Computed values

Crystal	Symmetry	measured	Functional	Result
Sr6PdZn5	Cmmm	-	DFT (r2SCAN)	width of the hyperbolic frequency range 0.00 eV; mean interband ε″ (800–2500 nm) 21
YCuS2	P-421m	-	DFT (r2SCAN)	average electron effective mass 0.47 m_e
Hf8Rh2O	C2/m	-	DFT (r2SCAN)	formation energy -0.84 eV/atom
Pt4CuAl3	I4/mmm	-	DFT (r2SCAN)	width of the hyperbolic frequency range 0.00 eV; mean interband ε″ (800–2500 nm) 50
NH4Sn(SO4)F	P21/c	-	r2SCAN+rVV10	average Bader charge of N -1.18 e; average Bader charge of H 0.51 e; average Bader charge of Sn 1.54 e; average Bader charge of S 4.05 e; average Bader charge of O -1.42 e; average Bader charge of F -0.78 e
BaAu11Sn	C2/m	-	DFT (r2SCAN)	Fermi-level density of states 0.25 per eV per atom
Li4RhZrO6	C2	-	DFT (r2SCAN)	shortest Rh–O distance 2.00 Å; shortest Li–O distance 2.02 Å; shortest Zr–O distance 2.09 Å
YAg6Ga2	P4/mmm	-	DFT (r2SCAN)	intraband plasma frequency 5.59 eV; √⟨v_F²⟩ 7.51 ×10⁵ m/s; resistivity–mean free path product (ρλ) 12.4 ×10⁻¹⁶ Ω m²; ωp,min 5.54 eV; maximum Drude plasma frequency 5.69 eV; ρλ product along the best axis 12.2 ×10⁻¹⁶ Ω m²
TlMnScSe3	Cmcm	-	r2SCAN+rVV10	average Bader charge of Tl 0.61 e; average Bader charge of Mn 1.01 e; average Bader charge of Sc 1.79 e; average Bader charge of Se -1.14 e
Ra2HfSe2S2	I4/mmm	-	r2SCAN+rVV10	VB1–VB2 splitting 0.05 eV
C13H13BrF3NO5	P-1	-	r2SCAN+rVV10	V/N 10.2 Å^3/atom
LaAu5In	P4/nmm	-	DFT (r2SCAN)	shortest Au–In distance 2.75 Å; minimum Au–Au interatomic distance 2.81 Å; shortest La–Au distance 3.13 Å
CaLaSi4	I-4m2	-	DFT (r2SCAN)	intraband plasma frequency 4.13 eV; √⟨v_F²⟩ 6.75 ×10⁵ m/s; resistivity–mean free path product (ρλ) 21.6 ×10⁻¹⁶ Ω m²; ωp,min 2.50 eV; maximum Drude plasma frequency 4.74 eV; ρλ product along the best axis 17.9 ×10⁻¹⁶ Ω m²
BaNi3	P63/mmc	-	DFT (r2SCAN)	Fermi-level density of states 0.87 per eV per atom
tavorite LiMg(SO4)F	-	-	DFT (r2SCAN)	formation energy -2.41 eV/atom
Tl3HgZn2F9	P-3m1	-	r2SCAN with spin–orbit coupling	r2SCAN+SOC band gap 3.48 eV
Mg2VWO6	P1	-	r2SCAN+U	ratio of bulk modulus to shear modulus 1.96; vl 7.27 km/s; speed of sound (transverse waves) 4.01 km/s; average sound velocity 4.46 km/s; Debye temperature TD 607 K; κL,min 1.8 W/mK
Rb2ZnU3S8	R3m	-	r2SCAN+rVV10	V/N 31.8 Å^3/atom
MoSe2Cl12	Fdd2	-	r2SCAN+U+rVV10	number of 4d electrons per molybdenum atom in filled states 4.4; number of 4p electrons per selenium atom in filled states 2.9; number of 3p electrons per chlorine atom in filled states 5.3; Cl 3p-band center vs. VBM (occupied states) -2.33 eV
Hf2NiIr5	Pbam	-	DFT (r2SCAN)	number of 5d electrons per hafnium atom in filled states 3.1; centre of gravity of the occupied Hf 5d states with respect to the Fermi energy -3.30 eV; number of 3d electrons per nickel atom in filled states 8.8; centre of gravity of the occupied Ni 3d states with respect to the Fermi energy -1.82 eV; number of 5d electrons per iridium atom in filled states 7.9; centre of gravity of the occupied Ir 5d states with respect to the Fermi energy -3.07 eV
SrLa2Au6	P6/mmm	-	DFT (r2SCAN)	450 nm reflectance 39 %; 550 nm reflectance 49 %; 633 nm reflectance 56 %; 650 nm reflectance 57 %
TaCo6Ga5	Cmmm	-	DFT (r2SCAN)	magnitude of ms(Co) with SOC 0.96 μB
La5NbN6	C2/m	-	DFT (r2SCAN)	intraband plasma frequency 3.56 eV; √⟨v_F²⟩ 5.76 ×10⁵ m/s; resistivity–mean free path product (ρλ) 23.0 ×10⁻¹⁶ Ω m²; ωp,min 3.37 eV; maximum Drude plasma frequency 3.80 eV; ρλ product along the best axis 21.1 ×10⁻¹⁶ Ω m²
La2FeGeO6	P-1	-	r2SCAN+U	largest local spin moment inside an integration sphere 3.41 μB
MgPd6P	R-3	-	DFT (r2SCAN)	450 nm reflectance 47 %; 550 nm reflectance 52 %; 633 nm reflectance 57 %; 650 nm reflectance 57 %
NaCl-type BaPo	-	density = 6.3 g/cm³ (halite type)	r2SCAN+rVV10	modulus of rigidity 16.9 GPa; elastic modulus (E) 42.5 GPa; Poisson's ratio ν 0.26; theoretical density 6.30 g/cm^3; bulk modulus 29.3 GPa; universal anisotropy factor AU 1.7
RuSn4	I4/mmm	-	DFT (r2SCAN)	average Bader charge of Ru -0.76 e; average Bader charge of Sn 0.19 e
EuThV2O8	I-4m2	-	DFT (r2SCAN)	Js 0.47 T; spin polarization at the Fermi level 97 %
CaMgIn2	P4/mmm	-	DFT (r2SCAN)	ε2^inter(0.5 eV) 48; ε2^inter(0.75 eV) 44; ε2^inter(1 eV) 38; ε2^inter(1.25 eV) 34; ε2^inter(1.5 eV) 20; ε2^inter(2 eV) 11
Fe3Co2Ni3	Immm	-	DFT (r2SCAN)	real part of the dielectric constant at a wavelength of 633 nm -7.2; imaginary part of the dielectric constant at a wavelength of 633 nm 25
C11H9N5O8	Cc	-	r2SCAN+rVV10	electron effective mass at 11° from the normal to the ab plane 8.2 m_e; me*[010] 27 m_e; electron effective mass me* at 11° from a 34 m_e
Cs2NaSb	P63/mmc	-	r2SCAN+rVV10	V/N 44.4 Å^3/atom